DFT results

rev-vdW-DF2 gives CH2 adsorbed on Si-terminated NiSi2(111) precovered with 7.8 O per nm² (1.15 nm² cell) (remark: the surface itself rearranges; the layer rearranges into a lower form than its reference; an adsorbed state may be short-lived; the layer has a lower arrangement that the search missed; the search may have missed a lower arrangement of the layer; may include a further rebuilding of the surface) a nearest surface Si distance from adsorbate C of 1.82 Å, a nearest surface Ni distance from adsorbate C of 2.13 Å and a length of the C–H bond in the adsorbed state of 1.10 Å.
rev-vdW-DF2 gives CH3 adsorbed on Co/Si-terminated CoSi(100) precovered with 3.4 CO per nm² (1.17 nm² cell) a nearest surface Si distance from adsorbate C of 1.92 Å, a nearest surface Co distance from adsorbate H of 1.84 Å and a longest intra-adsorbate C-H bond length of 1.15 Å.
rev-vdW-DF2 predicts that Co/Si-terminated CoSi2(110) with adsorbed CH2C(CH)N has a nearest surface Si distance from adsorbate C of 1.89 Å, a nearest surface Co distance from adsorbate C of 2.02 Å, a nearest surface Si distance from adsorbate N of 1.84 Å, a longest intra-adsorbate C-H bond length of 1.14 Å, a length of the C–C bond in the adsorbed state of 1.48 Å and a length of the C–N bond in the adsorbed state of 1.33 Å.
rev-vdW-DF2 predicts that CHCHC adsorbed on the Si-terminated Mo5Si3(110) surface has a nearest surface Si distance from adsorbate C of 1.87 Å, a nearest surface Mo distance from adsorbate C of 2.10 Å, a length of the C–C bond in the adsorbed state of 1.42 Å and a length of the C–H bond in the adsorbed state of 1.10 Å.